First-principles data

* SiO<sub>2</sub>(101) (α-cristobalite, 4.9 single silanols/nm²), loss peak (mostly the O-H stretch of OH bonded to Hf; the lower in wavenumber of 2 such) in the infrared difference spectrum (after less before, reacting groups only, field normal to the surface, 20 cm-1 line width) of the step Hf-O-H* + InMe3 → Hf-O-InMe2* + CH4 (earlier: HfCl4 binds at O-H and loses Cl as HCl, then H2O replaces the grafted group's Cl with OH, releasing HCl (three times)), 1.6 nm² surface cell: r2SCAN+rVV10 (remark: such values missed their lab check in r2SCAN+rVV10; the product may have lower forms) vibrational frequency in the harmonic approximation 3807 cm^-1